DFT results

| Compound | Space group | System | Theory | Remark | Result |
|---|---|---|---|---|---|
| SiO2 on Si0.75Ge0.25(110) strained to Si | - | Si dangling bond (backed by three Si, a centre of the Pb family) near the interface, 0.9 Å into the Si0.75Ge0.25 from interface 1, total charge 0, reaction: Si-H → bare Si + H on a nearby anion | r2SCAN + harmonic transition-state theory | one path at one site in one model; only H's modes are counted, with one too many at the saddle; no tunnelling; the same calculation in HSE06 missed its lab check | deuterium kinetic isotope effect (kH/kD) on the forward rate constant at 125 °C 1.2; deuterium kinetic isotope effect (kH/kD) on the forward rate constant at 400 °C 1.1 |
| zinc-blende CdTe | F-43m | F on Te's site next to a vacancy of Cd, in its lowest form at each charge | DD-r2SCAN | not checked against measurements | lowest principal elastic dipole moment at charge +1 and EF = Ev (positive sign: defect expands the lattice) -7.1 eV; middle eigenvalue of the elastic dipole tensor, charge state +1, EF at the valence band maximum (positive for lattice expansion) 0.5 eV; highest principal component of the elastic dipole tensor, P_max (charge state +1, Fermi level at the valence band maximum, positive for expansion of the host) 2.3 eV |
| amorphous InGaZnO4 | - | In atom (with a share of the trapped electrons; neighbours O at 2.17, 2.22 and 2.23 Å; nearest metal Zn at 2.58 Å; 1.42 Å from the defect) at an O vacancy with one H 2.7 Å away (charge -1; as H on metal; the missing O was bonded to 1 In and 3 Zn; the metals nearest to the vacant site are In at 1.4 Å, Zn at 2.2 Å, Zn at 2.4 Å, Zn at 3.0 Å and In at 3.2 Å) | DFT (r2SCAN) | not checked against measurements; a learned potential made the glass; metals trap two of the electrons, and in HSE06 such forms are almost never as stable as charge +1; includes a lasting rearrangement of the glass; without the cell's charged background, about 0.2 eV higher per unit of positive charge; with the core hole its sign may differ | initial-state In 1s core-level binding energy shift relative to the In average in the defect-free film 0.19 eV; defect-induced initial-state shift in the In 1s binding energy of the same atom 0.20 eV |
| quartz (silicon(IV) oxide) | P3221, #154 | defect pair of As incorporated on the Si sublattice and Zr incorporated on the Si sublattice, charge 0, spin 1/2, about C1 symmetry, nucleus: O with 2 Si at 1.62 to 1.63 Å, 4.22 Å from the atom with the most spin | r2SCAN on HSE06 geometries | this charge is never the stable one; in a test radical the isotropic part was over 25% off the all-electron value | isotropic hyperfine interaction with the oxygen-17 nucleus -4.74 MHz; A_dip(¹⁷O) (A∥ = A_iso + 2A_dip) -3.08 MHz |
| hafnon (hafnium(IV) silicate) | - | Ge incorporated on the Hf sublattice, μ_tot(q = 0) = 0 μB, μ_tot(q = -1) = 1 μB | DD-r2SCAN + one-dimensional multiphonon theory with HSE06 coupling | one charge is never the lowest (negative U); from an extrapolated curve; such values missed their lab check badly, and real capture can be far faster | electron trapping cross-section at room temperature, direct multiphonon mechanism, trap charge 0 before capture 8e-20 cm² |
| P at the Σ9 (114)[1-10] symmetric tilt grain boundary in fcc Cu | - | substituting for Cu, 0.92 solute atoms per nm² | PBEsol + Landauer transport | the same calculation in r2SCAN missed its lab check on pure metals' clean boundaries; a lower structure may exist; may not be converged | impurity-induced excess boundary resistance (resistance × area) 0.076 fΩ m²; area-normalized resistance 0.193 fΩ m²; mean probability of electron backscattering at the interface 18.0 %; G/A (Landauer) 0.9309 ×10¹⁵ S/m² |
| reaction Ru(dmbd)* → Ru(CH3C(CH)C(CH2)CH3)* + H* on Ru/Si-terminated CsCl-type RuSi(110) precovered with 14.4 Si per nm² | - | 0.97 nm² cell, dmbd: 2,3-dimethylbutadiene | r2SCAN+rVV10//rev-vdW-DF2 | the same calculation in rev-vdW-DF2 missed its lab check on clean surfaces' barriers; the barrier may be too high, as the path starts above the reactants' lowest state; the surface itself rearranges; the layer rearranges into a higher form than its reference, and a lower one may exist; the barrier may be too low, as DFT didn't follow the whole path | energy barrier for the surface reaction from the adsorbed initial state 1.92 eV |
| HF-mediated Hf–O bond scission in the HfO2 model cluster Hf(OH)3-OHf(OH)3 in water | - | 6 extra explicit H2O, [etchant] = 1 M, incoming ligand coordinates to the metal first | LC-ωPBE-D3(BJ)/SMD//B3LYP-D4 | this method missed its lab check; includes the metal's uptake of water; the metal may hold too few waters; forms with a further bridge, which can be much lower, were left out | Gibbs free energy of the reactant complex relative to the separated reactants at 25 °C -128.1 kJ/mol; G_rel of the 1st TS (forming Hf–F bond, 25 °C, zero at separated reactants) -101.1 kJ/mol; ΔG of the intermediate vs. separated reactants (bond intact, new ligand other than H2O on the metal, 25 °C) -165.2 kJ/mol; Gibbs free energy of TS2 (Hf–O bond cleavage) relative to the separated reactants at 25 °C -109.9 kJ/mol; ΔG of the product complex vs. separated reactants (25 °C) -151.0 kJ/mol |